DFT results

zinc-blende AlAs / r²SCAN / mean Bader effective charge QB of Al 2.08 e / mean Bader effective charge QB of As -2.08 e
Ca1 F5 Sb1 (C2/c) / r²SCAN / mean Bader effective charge QB of Ca 1.70 e / mean Bader effective charge QB of Sb 2.25 e / mean Bader effective charge QB of F -0.79 e
Ag2 As1 Sb1 Se4 (Imma) / r²SCAN / mean Bader effective charge QB of Ag 0.40 e / mean Bader effective charge QB of Sb 1.00 e / mean Bader effective charge QB of As 0.60 e / mean Bader effective charge QB of Se -0.60 e
La-Ni-Zn compound La4Ni3Zn (Pmm2) / r²SCAN / mean Bader effective charge QB of La 1.12 e / mean Bader effective charge QB of Ni -1.18 e / mean Bader effective charge QB of Zn -0.94 e
niobium cobalt carbide (Nb3CoC) (Cmcm) / r²SCAN / mean Bader effective charge QB of Nb 1.09 e / mean Bader effective charge QB of Co -1.33 e / mean Bader effective charge QB of C -1.93 e
zirconium titanium arsenide (ZrTi3As2) (I4mm) / r²SCAN / mean Bader effective charge QB of Zr 1.31 e / mean Bader effective charge QB of Ti 0.86 e / mean Bader effective charge QB of As -1.94 e
Ag-Au-Al compound AgAu6Al2 (Amm2) / r²SCAN / mean Bader effective charge QB of Ag 0.26 e / mean Bader effective charge QB of Au -0.72 e / mean Bader effective charge QB of Al 2.04 e
yttrium cobalt sulfide (Y2CoS) (Cmcm) / r²SCAN / mean Bader effective charge QB of Y 1.60 e / mean Bader effective charge QB of Co -1.46 e / mean Bader effective charge QB of S -1.73 e
ZnInAlTe2Se2 (C2) / r2SCAN+rVV10 / mean Bader effective charge QB of Zn 0.70 e / mean Bader effective charge QB of In 0.96 e / mean Bader effective charge QB of Al 2.10 e / mean Bader effective charge QB of Te -0.83 e / mean Bader effective charge QB of Se -1.05 e
Ba2Zn3Al4Si (P-4m2) / r²SCAN / mean Bader effective charge QB of Ba 1.16 e / mean Bader effective charge QB of Zn -0.98 e / mean Bader effective charge QB of Al 0.58 e / mean Bader effective charge QB of Si -1.68 e
strontium zinc rhodium oxide (Sr2ZnRhO6) (R-3) / r²SCAN / mean Bader effective charge QB of Sr 1.64 e / mean Bader effective charge QB of Zn 1.44 e / mean Bader effective charge QB of Rh 1.97 e / mean Bader effective charge QB of O -1.11 e
CaCuCl4 (P21/c) / r2SCAN+U+rVV10 / mean Bader effective charge QB of Ca 1.61 e / mean Bader effective charge QB of Cu 1.04 e / mean Bader effective charge QB of Cl -0.66 e